## Sr2SnO4 [Cmce], Mn substituting for Sn, 1 in 4
HSE results
lattice constant a: 5.635 Å
lattice constant b: 12.49 Å
lattice constant c: 5.679 Å
mean distance from the doped site to its 6 nearest neighbours: 1.920 Å
change in volume per atom: -3.576 %